First-principles data

Compound; System; Method; Remark; Result
reaction AlCpCl* → Al(Cp)* + Cl* on Al-terminated Al3Ti(110); -; rev-vdW-DF2; -; "Al-Cl distance in the transition state (breaking bond) 3.61 Å; magnitude of the transition state's imaginary frequency (rigid slab) 22 cm-1; net Bader charge on the adsorbate in the transition state -0.77 e; zero-point correction to the forward barrier 0.01 eV"
N DB with three Ga back bonds near the SiO2/GaN interfaces on the polar faces; 0.8 Å into the GaN from interface 2, the N face, (000-1), of GaN against SiO2, total charge 0, reaction: N• + H2 → N-H + H; HISS + transition-state theory with a kT/h prefactor; "one path at one site in one model; a higher saddle may be missing; not checked against measurements"; "log10 of the zero-point-corrected forward rate per second (at 125 °C) 4.3; log10 of the zero-point-corrected forward rate per second (at 400 °C) 8.0; log10 of the zero-point-corrected reverse rate per second (at 125 °C) -1.4; log10 of the zero-point-corrected reverse rate per second (at 400 °C) 4.6"
5-atom Bi cluster on single-layer hexagonal BN; unreacted adsorbed state; r²SCAN+rVV10; "this method missed its lab check; the program warned about an electronic state"; energy of the heaped or upright form less the flat-lying form -0.92 eV
bare Ru(0001) surface; "surface Ru atom (bonded to H and 9 Ru; level with the adsorbate-free surface's top heavy atom; one of 4 alike) beside reacted SiH2Cl2 (split into Cl2Si (on Ru) and 2 × H (on Ru)), θ = 0.99 nm⁻²"; PBEsol ΔSCF on r²SCAN+rVV10 geometries; "its lab check passed, but had no case like this; other products may be lower"; "core-level Ru 3d5/2 binding energy (from the Fermi level, calibrated to one measured line) 279.70 eV; core-level Ru 3d5/2 binding-energy shift (relative to the substrate's own line) -0.29 eV"